According to r²SCAN, Co2ZnC (R3m) has a Co-3d N(EF) per eV per Co atom of 0.76, a Zn-3d N(EF) per eV per Zn atom of 0.008 and a C-2p N(EF) per eV per C atom of 0.20.

At the r²SCAN+rVV10 level, BaGdCl5 (C2/c) shows a B0 of 45 GPa.